Computed values

VCdInBr₆ (space group P312) by hybrid DFT (HSE06) → calculated energy gap 0.00 eV
V₃Ta₂HfN₆ (space group P6̄m2) by HISS → calculated energy gap 0.00 eV